DFT results

1. Cu2InGaO4 [P-3m1], at 9 GPa: PBEsol theoretical band gap 0.63 eV
2. CrSb2 [Fdd2, #43]: r²SCAN N(E) within ~0.4 eV of EF 0.255 states/eV per atom, largest atomic spin magnetic moment 3.110 μB [experiment: CrSb2 (marcasite/loellingite type, Pnnm): ordered moment = 1.94 μB (for Cr, 4 K, neutron diffraction)]